compound	case	theory	remark	thermodynamic threshold energy at 0 K [eV]
Cl⁺ fragment ion production via e⁻ + TaCl4(OH) → TaCl3(OH) + Cl⁺ + 2e⁻ in the gas phase	-	B2GP-PLYP-D3(BJ)//ωB97X-D3(BJ)	not checked against measurements	16.80
reaction ZrF3(NH2)(g) + e⁻ → ZrF3(g) + NH2⁺(g) + 2e⁻	-	PBE0-D3(BJ)//ωB97X-D3(BJ)	not checked against measurements	15.35
gas-phase dissociative ionization e⁻ + MoCp(OH)2 → MoCp(OH) + OH⁺ + 2 e⁻	-	r2SCAN-D4//ωB97X-D3(BJ)	not checked against measurements; a ground state's spin is unsure	16.72
gas-phase negative ion formation via e⁻ + InH3(C2H4) → InH2(C2H4) + H⁻	-	r2SCAN-D4//ωB97X-D3(BJ)	not checked against measurements	2.12
the gas-phase ion-pair formation e⁻ + Hf(SH)4 → Hf(SH)3⁺ + SH⁻ + e⁻	-	ωB97M-V//ωB97X-D3(BJ)	not checked against measurements	8.84
the gas-phase dissociative electron attachment e⁻ + IrOI → IrI + O⁻	-	ωB97M-V//ωB97X-D3(BJ)	not checked against measurements; unsure, as CCSD(T) disagrees; a ground state's spin is unsure; spin-contaminated	3.13
gas-phase dissociative electron attachment e⁻ + SiMe3(NHMe) → SiMe2(NHMe) + CH3⁻	-	PBE0-D3(BJ)//ωB97X-D3(BJ)	not checked against measurements	3.79
gas-phase dissociative electron attachment e⁻ + ZnMe(hfac) → Zn(hfac) + CH3⁻	hfac: hexafluoroacetylacetonato	PBE0-D3(BJ)//ωB97X-D3(BJ)	not checked against measurements	3.15